Simulation summary

Ag₂BeGeTe₄ [Ama2, #40]; r2SCANh; computed direct gap E_g,dir: 0.633 eV